Within r2SCAN, InAg2Mg (P4/mmm, No. 123) is found to have a plasma frequency of 7.31 eV, a Fermi-surface rms average of v_F of 12.2 ×10⁵ m/s, a λ × ρ_0 of 11.9 ×10⁻¹⁶ Ω m², a min. plasma freq. of 6.56 eV, a largest principal plasma frequency of 7.66 eV and an electrical resistivity times electron mean free path (ρ·λ) for transport along the best axis of 11.1 ×10⁻¹⁶ Ω m².